crystal & space group & method & result \\
\hline
Al2CuO14P4 & P21/c & r²SCAN & calculated logarithmic volume derivative of the minimum direct bandgap -1.62 eV; slope of ln(magnetic moment) vs. ln(volume) 0.03; bulk modulus of elasticity 77.3 GPa \\
intermetallic Na3Ag2Sn4 & C2/m & r²SCAN & density of states at the Fermi level with spin-orbit coupling 0.18 per eV per atom \\
strontium actinium protactinium arsenide Sr2AcPaAs4 & P2/m & r²SCAN+rVV10 & electron effective mass 0.54 m_0 \\
vanadium nickel silicide VNi12Si3 & P4/mmm & r²SCAN & maximum ρλ over the transport axes 85.3 ×10⁻¹⁶ Ω m²; spin polarisation of the current 5 % \\